the reaction cyclo[CCH2CH2CH(O)CHCH2CH2CH]* + O* → cyclo[CCH(O)CH2CH2CCHCH2CH2]* + OH* on Ru(0001) by RPBE//rev-vdW-DF2 (remark: not checked against measurements) => reaction energy (each species adsorbed separately) 0.57 eV
one extra H2O molecule (intact or dissociated into two OH groups) in low-density a-InGaZnO4 (4.75 g/cm³), at a site beside a void where it rests at charge 0 as two hydroxyls, with O bonded to Zn at 2.00 Å, In at 2.30 Å, In at 2.51 Å, and O bonded to Zn at 2.01 Å, In at 2.19 Å, Fermi level at the conduction band minimum, against water vapour by DD-PBE0 (remark: a learned potential made the glass; not checked against measurements, and a related check on crystals missed; without dispersion; one site in one model) => formation energy (charge 0) -0.89 eV
the transition state of the gas-phase reaction Si(CH3)3(NHSi(CH3)3) + SiF(OH)(OSiH3)2 → Si(CH3)3(OSiF(OSiH3)2) + Si(CH3)3(NH2), singlet path; second reactant: a molecular model of a silanol beside a fluoride; surface modeled: silica by ωB97X-D3(BJ) => H-N distance (forming bond) 1.04 Å, H-N Mayer bond order (forming bond) 0.83
amorphous indium-gallium oxide (1:2 In:Ga), Ga atom (bonded to 5 O; to 6 O without the defect; 3.74 Å from the defect) at an O vacancy (charge 0; the missing O was bonded to 1 In and 2 Ga; nearest metals Ga at 1.6 Å, Ga at 1.8 Å, In at 2.2 Å, Ga at 3.2 Å and Ga at 3.5 Å) by HSE06 on r²SCAN geometries (remark: such values missed their lab check; a learned potential made the glass) => quadrupole coupling C_Q of ⁷¹Ga -23.0 MHz
free-standing α-Al2O3(0001) slab (corundum, R-3c) with 8 cation layers, indexed with a = 4.8 Å, b = 4.8 Å, c = 13.0 Å, no adsorbates by r²SCAN+rVV10 (remark: not checked against measurements) => surface stress along the cell's 4.75 Å edge (positive if tensile) -4.44 N/m, surface stress perpendicular to the cell's 4.75 Å edge (positive if tensile) -4.43 N/m, magnitude of the shear surface stress along the cell's 4.75 Å edge 0.00 N/m
silanol-terminated SiO2(101) in the α-cristobalite structure, αOH = 4.9 OH/nm² (single silanols only), reaction O-HfCl3* + H2O → O-HfCl2(OH)* + HCl (co-reactant's ligand exchange; following O-H* + HfCl4 → O-HfCl3* + HCl; the grafted Hf is bonded to one O and one OH of the surface), A = 1.63 nm² per surface cell by transition-state theory on r²SCAN+rVV10 (remark: this method missed its lab check on barriers; the products lie above the transition state) => log10 of the rate constant of crossing the barrier in s⁻¹ (from the adsorbed state, 400 °C) 6.9
TaSi2 in P6222, Mo migration by the vacancy mechanism, on Ta's site, paired with a vacancy of Ta by optB86b-vdW on r²SCAN geometries (remark: not checked against measurements; an upper bound; a lower path may be missing; activation energies built on it missed their lab check) => migration barrier (along [001]) 5.54 eV, upper bound on the migration barrier (in all three dimensions) 5.63 eV, top of the highest hop in which the guest moves (above the lowest guest-vacancy pair) 5.43 eV
Cl-for-Co substitution at the fluorite CoSi2 Σ3 (112)[1-10] STGB, Co substitutional site, 1.1 Å off the boundary plane, 1 solute/1.04 nm² by DFT-r2SCAN (remark: not checked against measurements) => segregation energy from a substitutional site in bulk CoSi2 (negative if bound) -0.53 eV
splitting of chemisorbed MoO2Cl2 into adsorbed MoOCl2 and an oxygen adatom on Si-terminated Mo5Si3(110) by rev-vdW-DF2 (remark: the saddle has no imaginary mode on a rigid slab; the barrier may be too low, as DFT didn't follow the whole path; it probably has a faster way to split) => Mo-O distance in the transition state (breaking bond) 2.71 Å, net Bader charge on the adsorbate in the transition state -2.54 e, zero-point correction to the forward barrier -0.02 eV
amorphous In-Ga-Zn oxide (In:Ga:Zn = 4:2:3), In atom (with a share of the trapped electrons; neighbours O at 2.13, 2.13, 2.22 and 2.31 Å; nearest metal Ga at 2.57 Å; 3.84 Å from the defect) at interstitial H (charge -1; as a hydroxyl; nearest metals Zn at 2.4 Å, Zn at 2.6 Å, Ga at 2.7 Å, In at 2.8 Å and In at 2.8 Å) by LAK on r²SCAN geometries (remark: such values missed their lab check, which had only other elements; a learned potential made the glass; metals trap two of the electrons, and in HSE06 such forms are almost never as stable as charge +1) => quadrupole coupling C_Q of ¹¹⁵In -400 MHz, field-gradient asymmetry η 0.85
(10-10)-oriented 180° domain wall in AlN with the wurtzite structure, IDB* boundary on {10-10}, -1% equibiaxial strain ⊥ c by LDA on r²SCAN+rVV10 geometries (remark: not checked against measurements) => wall energy 279.8 mJ/m², barrier for the whole wall to move one step 579.5 mJ/m²
the aqueous cleavage of the Si-O bond of Si(OSiH3)(OH)2-OSiH3 (a cluster model of SiO2) by H2PO4⁻, 3 further explicit waters, etchant at 1 mol/L, associative path by ωB97M-V/SMD//B3LYP-D4 (remark: this method missed its lab check) => electronic energy of the reactant complex relative to the separated reactants -53.8 kJ/mol, electronic energy of the first transition state relative to the separated reactants (Si-O forms) -30.2 kJ/mol, electronic energy of the intermediate relative to the separated reactants (adduct) -40.4 kJ/mol, electronic energy of the second transition state relative to the separated reactants (Si-O breaks and H transfer) -11.5 kJ/mol, electronic energy of the product complex relative to the separated reactants -56.0 kJ/mol
baddeleyite-type HfO2, point defect S_{O}, 3-coordinate O site, mean O–Hf bond length 2.08 Å, spin-only moments 0 μB (charge +6) and 1 μB (charge +5), charge +5 in a higher-lying local minimum by DFT-r2SCAN (remark: it has rearranged away from the named sites; the same atoms are lower as another defect; one charge is never the lowest (negative U); an unsure charge correction; the host also self-traps holes; such energies were too low in their lab check) => vertical photoionization energy (hole release from charge +6) 3.50 eV
one Al atom on a perfect hexagonal SiO2 bilayer sheet without a substrate by RPBE on r²SCAN+rVV10 geometries (remark: not checked against measurements) => barrier to pass through the sheet from where it lands 1.55 eV
outward hopping of H atoms at the stepped (321) facet of Mo, θ_H = 1.8 atoms/nm², lowest minimum 2.15–4.3 Å deep → lowest subsurface minimum ≤ 2.15 Å deep, tunneling excluded by rev-vdW-DF2 + harmonic transition-state theory => log10 of the rate constant in s⁻¹ (200 °C) 10.8, log10 of the rate constant in s⁻¹ (300 °C) 11.3, log10 of the rate constant in s⁻¹ (400 °C) 11.6
surface reaction CH2CCH_ads → CH2C_ads + CH_ads at the Al-terminated (001) surface of θ-CuAl2 by rev-vdW-DF2 (remark: not checked against measurements) => reaction energy (each species adsorbed separately) 0.12 eV
wurtzite GaN with Mg on 25% of the cation sites and Hf on 25% of the cation sites, stress-free, one quasi-random Ga24Mg12Hf12N48 cell by r²SCAN+rVV10 => mean Bader charge of Ga 1.64 e, mean Bader charge of Mg 1.70 e, mean Bader charge of Hf 2.32 e, mean Bader charge of N -1.82 e
amorphous In-Zn oxide (In:Zn = 1:3), H atom (of a hydroxyl; nearest O at 0.974 and 2.10 Å; its O has Zn at 2.16 Å (which has 4 O), In at 2.25 Å (5 O), Zn at 2.26 Å (5 O)) at interstitial H (charge +1; as a hydroxyl; nearest metals Zn at 2.2 Å, Zn at 2.3 Å, In at 2.7 Å, In at 2.8 Å and Zn at 2.9 Å) by DFT-r2SCAN (remark: such values missed their lab check, which had only other elements; a learned potential made the glass) => quadrupole coupling C_Q of ²H 0.272 MHz, field-gradient asymmetry η 0.06
bare Si(100), with buckled dimers (p(2×2)), surface Si atom (bonded to 3 Si, and to S of the adsorbate; 0.3 Å below the adsorbate-free surface's top heavy atom) beside reacted EtSH (split into C2H5S (on Si) and H (on Si)), coverage 0.85 per nm² by r²SCAN on r²SCAN+rVV10 geometries (remark: other products may be lower) => Bader charge of Si (ground state) 0.76 e, Bader charge of Si (with the core hole, counting its charge) -0.74 e
ZrO2 in P42/nmc, interstitial F, with the pure elements as reservoirs by r²SCAN with HSE06 band edges (remark: a lower state may be missing; not checked against measurements) => formation energy with Fermi level in mid gap -1.48 eV, most stable charge with Fermi level in mid gap -1 e
Te-doped Ge (Fd-3m, 3.4×10²⁰ cm⁻³, 0.781 at.% substitutional Te), periodic neutral impurities, r2SCAN lattice of the undoped host, spin-orbit coupling neglected, conduction band minimum taken at the L point by HSE06 on r²SCAN geometries (remark: this method missed its lab check; dopant states pin the Fermi level, so the carrier count is an estimate) => rise of the absorption edge (undoped host with as many electrons in rigid bands) 0.438 eV, optical effective mass (undoped host with as many electrons in rigid bands) 0.162 m_e, unscreened plasma energy (undoped host with as many electrons in rigid bands) 2.26 eV
ionization of the monoanion [PtCl3(H2O)]⁻ to the dianion [PtCl3(OH)]²⁻ and H⁺ in aqueous media by PBE0-D3(BJ)/SMD//B3LYP-D4 with 12 explicit outer waters (remark: the same calculation in ωB97M-V/SMD missed its lab check; the method's mean absolute error on like measurements is 2.2 log units) => pKa at 25 °C 7.3
gas-phase oxidative addition Ru(C2H5)Cp(CO) + H2O → RuH(C2H5)Cp(OH)(CO) by PW6B95-D3(BJ)//ωB97X-D3(BJ) (remark: the same calculation in ωB97M-V missed its lab check on activation energies) => activation enthalpy at 298 K (from separated reactants, singlet path) 105.7 kJ/mol
gaseous AlH3(NEtMe2), name: (ethyldimethylamine)trihydridoaluminium (DMEAA) by ωB97M-V without VV10//ωB97X-D3(BJ) (remark: not checked against measurements) => mean static electronic polarizability 13.6 Å³